Simulation summary

Crystal  Space group  Method  V/N [A^3/atom]
Zn3Ge5  No. 166  r²SCAN  18